First-principles data

## tetragonal zirconia (100) deposited on indium arsenide (110)
r²SCAN+rVV10 with HSE06 band edges results
valence band offset of the film with respect to the substrate: -3.29 eV
conduction band offset of the film with respect to the substrate: 2.11 eV

## indium phosphide (110) deposited on barium zirconate (110)
r²SCAN+rVV10 with HSE06 band edges results
valence band offset of the film with respect to the substrate: 2.64 eV
conduction band offset of the film with respect to the substrate: -0.66 eV

## tetragonal germanium dioxide (100) deposited on Ba3W2O9 (11-20)
r²SCAN+rVV10 with HSE06 band edges results
valence band offset of the film with respect to the substrate: -2.76 eV
conduction band offset of the film with respect to the substrate: -3.94 eV

## P63mc ZnO(11-20) on I41/amd BaCu2O2(100)
r²SCAN+rVV10 with HSE06 band edges results
valence band offset of the film with respect to the substrate: -0.94 eV
conduction band offset of the film with respect to the substrate: -1.00 eV

## Mg2NF (001) deposited on neodymium oxyselenide (0001)
r²SCAN+rVV10 with HSE06 band edges results
remark: 4f levels left out
valence band offset of the film with respect to the substrate: 0.03 eV
conduction band offset of the film with respect to the substrate: 0.72 eV

## calcium hydride bromide (001) deposited on germanium selenide (100)
r²SCAN+rVV10 with HSE06 band edges results
valence band offset of the film with respect to the substrate: -2.46 eV
conduction band offset of the film with respect to the substrate: 1.36 eV

## copper indium diselenide (101) deposited on copper gallium diselenide (101), fit 2
r²SCAN+rVV10 with dielectric-dependent hybrid r²SCAN band edges results
remark: not checked against measurements
valence band offset of the film with respect to the substrate: -0.04 eV
conduction band offset of the film with respect to the substrate: -0.58 eV

## Ga2AsP (112) [zincblende (110)] deposited on copper aluminum diselenide (110), fit 2
r²SCAN+rVV10 with HSE06 band edges results
remark: not checked against measurements
valence band offset of the film with respect to the substrate: 0.50 eV
conduction band offset of the film with respect to the substrate: -0.05 eV